SnVSSe3 (Cm, No. 8) / r2SCAN+D3(BJ) / net magnetization: 0.17 μB/atom
Pt8CuCo (Cmmm, No. 65) / r2SCAN+rVV10 / net magnetization: 0.40 μB/atom
Pd5Mn (P-62m, No. 189) / r2SCAN+rVV10 (remark: not the ground state) / net magnetization: 0.93 μB/atom
SnCr2FeO6 (R3, No. 146) / r2SCAN+rVV10 / net magnetization: 0.20 μB/atom
Fe2BC (Amm2) / WC / net magnetization: 0.57 μB/atom
CmCo2 (Fd-3m, No. 227), same lattice as CmPt2 / r²SCAN / net magnetization: 3.30 μB/atom
CsRb2MnO4 (I-4) / PBEsol / net magnetization: 0.25 μB/atom
CeHCl2 (P63/mmc, No. 194) / rVV10 / net magnetization: 0.25 μB/atom